With hybrid DFT (HSE06), we obtain for In₂Sc₃N₅ [R3m, no. 160] (on the lattice of Ga2Sc3N5) a computed band gap E_g of 2.91 eV. With vdW-DF3-opt1, we obtain for Pb₂SnI₆ [R3̄m, no. 166] an average volume per atom of 40.6 A^3/atom. Calculations on MgBeCd4Se2Te4 [C2] (+2% uniaxial strain along [010], other dimensions held) with optB88-vdW yield a computed band gap E_g of 0.76 eV. Calculations on YNiB₂ [Amm2, no. 38] (+2.25% uniaxial strain along [100]) with DFT (LDA) yield a softest optical mode frequency at q = 0 (negative if unstable) of 142.7 1/cm. With DFT (LDA), we obtain for VAg [P4/nmm] a density of states within about 0.2 eV of the Fermi energy of 0.914 states/eV per atom. Calculations on Ba₂Nb₂O₇ [C2/m, no. 12] (at 8 GPa) with SevenNet-l3i5 (machine-learned potential) yield a softest optical mode frequency at q = 0 (negative if unstable) of -78.49 1/cm. With PET-OMAD-S (machine-learned potential), we obtain for Sc₃AuIn₂Al₃ [P6̄2m, no. 189] a C44 of 63.66 GPa, a ν_H of 0.268, a polycrystalline longitudinal sound velocity of 4.935 km/s, a polycrystalline transverse sound velocity of 2.778 km/s and a Debye temperature from elastic constants of 342.1 K. With DFT (r2SCAN), we obtain for BaCaAg₂As₂ [P3̄m1, no. 164] (+1% biaxial strain in the (11-20) plane) a unit-cell parameter a of 4.577 Å, a unit-cell parameter c of 8.406 Å, a ρ_calc of 5.959 g cm⁻³, a ⟨d_NN⟩ of 2.860 Å, a minimum first-shell coordination distance d_min of Ag of 2.632 Å and a longest Ag bond length in the first coordination shell of 2.646 Å. Calculations on Ti₂RuSi₂ [Immm, no. 71] with hybrid DFT (HSE06) yield a computed band gap E_g of 0.00 eV. Calculations on Ga₃AlN₃As [Cm, no. 8] with MACE-MPA-0 (machine-learned potential) yield a formation energy per atom of -0.43 eV/atom. With PBEsol+DMFT, we obtain for Nb₂Pt [I4/mcm, no. 140] a maximum long-time d-shell magnetic moment in the paramagnetic phase of 0.117 Bohr magnetons, a largest unscreened (instantaneous) d-shell local moment of 1.750 Bohr magnetons and a mass enhancement m*/m of 1.116. Calculations on Ga₂S₃ [I4₁md, no. 109] with DFT (r2SCAN) yield a unit-cell parameter a of 6.778 Å, a unit-cell parameter c of 10.64 Å, a ρ_calc of 3.201 g cm⁻³, a ⟨d_NN⟩ of 2.248 Å and an average bond length from S to its 2 closest atoms of 2.284 Å. When Ga2S3 (hexagonal) is measured, the density is 3.7 g/cm³.